DFT results

Crystal, Case, Method, Atomic-sphere magnetic moment of the Ni at t = 12.95 fs [μ_B], Atomic-sphere magnetic moment of the Ni at t = 23.6 fs [μ_B], Atomic-sphere magnetic moment of the Ni at t = 37.53 fs [μ_B], Atomic-sphere magnetic moment of the Ni at t = 50.78 fs [μ_B], Atomic-sphere magnetic moment of the Ni at t = 69.83 fs [μ_B], Atomic-sphere magnetic moment of the Ni at t = 93.97 fs [μ_B]
bare Ni(111), "recoil ejection of Ni from the surface, kick along the outward normal to the Ni atom, which has 9 Ni-Ni bonds to the surface and is outermost, 0.62 nm² cell at 0 K, one trajectory after a recoil of 6.479 eV", r²SCAN molecular dynamics, 1.04, 1.13, 1.23, 1.26, 1.37, 1.52